unmodified nickel (111), ordered monolayer of the thiol C11H24OS (R-SH → RS* + ½ H2, R = 11-hydroxyundecyl), 5.5 molecules/nm², 2 per cell; optB88-vdW on rev-vdW-DF2 geometries (remark: not checked against measurements; uncertain by about 0.2 μB); Δμ_spin of the ferromagnetic slab (coated − uncoated) -0.3 μB per molecule
bare Co(0001), ordered monolayer of the carboxylic acid C13H10O2 (R-COOH → RCOO* + ½ H2, R = biphenyl-4-yl), 3.81 molecules per nm², 2 per cell; optB88-vdW on rev-vdW-DF2 geometries (remark: not checked against measurements; uncertain by about 0.2 μB); Δμ_spin of the ferromagnetic slab (coated − uncoated) -0.1 μB per molecule